Computed values

1. the reactant complex of the gas-phase abstraction MoBr4 + SiCl3 → MoBr3 + SiBrCl3, quartet: r2SCAN-D4//ωB97X-D3(BJ) (remark: not checked against measurements) ΔH(298 K) relative to separated reactants -41.5 kJ/mol
2. 4H-SiC, Cl_C-Ti_Si complex, 4H polytype, charge +3, on the C site with 4 Si at 1.89 Å and the Si site with 4 C at 1.88 to 1.89 Å, atom: C with 3 Si at 1.85 to 1.89 Å and 1 Ti at 1.96 Å, 2.0 Å from the defect: r2SCAN ΔSCF (remark: such values missed their lab check) C 1s binding energy shift with respect to the corresponding site in the pristine bulk 0.62 eV, C 1s core-level binding energy shift relative to the average over C sites in the perfect crystal 0.59 eV, initial-state term of ΔE_B(C 1s) (defective minus perfect crystal, same site) 0.84 eV, final-state relaxation contribution to the C 1s BE shift from the perfect-lattice value at the same site -0.22 eV
3. amorphous indium-gallium oxide (1:5 In:Ga), O atom (neighbours Ga at 1.86 Å (which has 5 O), Ga at 1.87 Å (4 O), Ga at 1.90 Å (5 O); 3.82 Å from the defect) at an O vacancy (charge 0; the missing O was bonded to 3 Ga; nearest metals Ga at 1.5 Å, Ga at 1.8 Å, Ga at 2.1 Å, Ga at 3.2 Å and Ga at 3.5 Å): LAK with a full core hole on r2SCAN geometries (remark: such values missed their lab check; a learned potential made the glass) change in oxygen K-edge X-ray absorption onset energy from that of the same atom without the defect 0.45 eV, centre-of-gravity shift of the O K-edge absorption spectrum with respect to the same atom in the defect-free cell -0.22 eV
4. the reaction AlH2(MeCp)* → AlH(MeCp)* + H* on Al-terminated D023-ZrAl3(110): r2SCAN+rVV10//rev-vdW-DF2 (remark: the same calculation in rev-vdW-DF2 missed its lab check) activation energy from the adsorbed reactant 0.47 eV, E_TS relative to the gas-phase reactant -2.28 eV
5. Si(100)-(2×1) surface made up of H–Si–Si–NH₂ dimers with all NH₂ groups on one side of the row, band of the Si-N stretch of NH2 bonded to Si (3 modes per cell) at the reacting site before the step N-H* + SiMe3(NMe2) → N-SiMe3* + HNMe2, 1.2 nm² surface cell: PBEsol mean bond distance of the stretching bonds 1.751 Å
6. amorphous mixed oxide of indium, gallium and zinc in the atomic proportions 5:1:3, In atom (bonded to 5 O at 2.02 to 2.26 Å), pristine structure from quench run 5: HSE06 on r2SCAN geometries (remark: such values missed their lab check, which had only other elements; a learned potential made the glass) ¹¹⁵In NQCC (C_Q) -164 MHz
7. α-cristobalite SiO₂(101) with a single-silanol density of 4.9 nm⁻², band of the Hf-O stretch of OH bonded to Hf (mixed with the bend of OH bonded to Hf; the 3rd highest in wavenumber of 3 such; 2 modes per cell) at the reacting site before the step Hf-O-H* + SiH(NMe2)3 → Hf-O-SiH(NMe2)2* + HNMe2 (earlier: HfCl4 binds at O-H and loses Cl as HCl, then H2O replaces the grafted group's Cl with OH, releasing HCl (three times)), 1.6 nm² surface cell: rev-vdW-DF2 mean bond distance of the stretching bonds 2.028 Å
8. clean MgO(100) surface, Si atom (bonded to H and 3 Cl, and to O of the surface) of intact adsorbed SiHCl3, areal coverage of 0.71 per square nanometer: r2SCAN ΔSCF on r2SCAN+rVV10 geometries (remark: not checked against measurements; a bond of the surface opens) Si 2p3/2 binding energy shift vs. gaseous SiHCl₃ (reference Si bonded to H and 3 Cl) -2.41 eV, Si 2p3/2 initial-state CLS relative to the Si bonded to H and 3 Cl in the free SiHCl₃ molecule -1.31 eV, core-hole screening (final-state) term of the Si 2p3/2 shift relative to Si bonded to H and 3 Cl in gaseous SiHCl₃ -1.10 eV
9. gas-phase dissociation TeCl(OSiMe3)⁻ → Te(OSiMe3)⁻ + Cl: ωB97M-V//ωB97X-D3(BJ) (remark: not checked against measurements) reaction energy for dissociation at 0 K 2.85 eV
10. amorphous mixed oxide of indium, gallium and zinc in the atomic proportions 4:2:3, O atom (bonded to 3 In and 1 Zn; 3.39 Å from the defect) at interstitial H (charge +1; as a hydroxyl; nearest metals In at 2.6 Å, In at 2.7 Å, In at 2.8 Å, In at 2.9 Å and Ga at 3.1 Å): r2SCAN (remark: such values missed their lab check; a learned potential made the glass) ¹⁷O quadrupole coupling C_Q (eQV_zz/h) -2.45 MHz, electric field gradient asymmetry parameter 0.71
11. Y₃Al₅O₁₂ garnet, Ti_Al defect, 16a site, CN = 6 (O), d_avg = 1.92 Å: DD-RSH-CAM (remark: not converged with the cell's size; less sure for a partly filled d or f shell; a charge may not be stable; the carriers may be the host's own; the host's gap may be too wide; this method missed its lab check) transition level ε(-/2-) measured from the VBM 7.88 eV, transition level ε(-/2-) measured down from the CBM 0.19 eV
12. β-Si₃N₄(0001) surface with 6.0 NH₂/nm² and 6.0 NH/nm², reaction N-H* + As(NMe2)3 → N-As(NMe2)2* + HNMe2 (first ligand exchange), cell area 1.50 nm²: r2SCAN+rVV10 (remark: not checked against measurements) E(pre-reaction complex) − E(surface) − E(gas-phase reactant) -0.65 eV, ΔE_rxn (separated reactants → separated products) -0.48 eV, reaction energy from isolated reactants to adsorbed products (before desorption) 0.54 eV
13. the reactant complex of the gas-phase oxidative addition Mo(CH2CHCHCH2)2 + Si2H6 → Mo(CH2CHCHCH2)2(SiH3)2, triplet: PBE0-D3(BJ)//ωB97X-D3(BJ) (remark: not checked against measurements) ΔH(298 K) relative to separated reactants -55.1 kJ/mol
14. pristine AlN(10-10), etch step *NH2 + *NH → *N + NH3(g) (NH3 forming from NH2 and a neighbouring NH; once the site has reacted with 3 HBr), cell area 0.93 nm²: transition-state theory on HSE06-D3(BJ)//r2SCAN+rVV10 (remark: not checked against measurements; the initial surface may have a lower form; the products lie above the transition state) log₁₀ k at 25 °C (barrier crossing, k in s⁻¹) -39.1, log₁₀ k at 250 °C (barrier crossing, k in s⁻¹) -16.5, log₁₀ k at 600 °C (barrier crossing, k in s⁻¹) -4.4
15. zinc blende InP (F-43m, cubic), Ta_In defect, minimum-energy configuration at every charge state: r2SCAN elastic dipole P at charge 0, with P_ij = P δ_ij (positive for expansion of the host) -2.0 eV
16. initially bare rutile GeO2(110), after replacing 8.4 O per nm² by S, 1.07 nm² supercell: r2SCAN+rVV10 (remark: a rebuilt layer, which a real surface needn't reach; from a provisional projection; sensitive to the slab's thickness) average ICOHP of the S-Ge bonds for added S coordinated to 2 Ge -6.04 eV, ICOBI_avg (S–Ge) for added S with 2 S–Ge bonds 0.85